Computed values

| formula | case | functional | remark | per-atom solution energy at the ground-state site, relative to diamond [eV] |
|---|---|---|---|---|
| added carbon atom in amorphous Ta36Si14N50 | in one cell, at the most stable site, with nearby atoms Si 1.91, Ta 2.08, Ta 2.15, Ta 2.28 Å away, without zero-point energy | r²SCAN | not checked against measurements; a cell of the glass isn't fully settled; a most stable site has a host atom moved to another place, and a lower one may have been missed; a learned potential made the glass | 0.00 |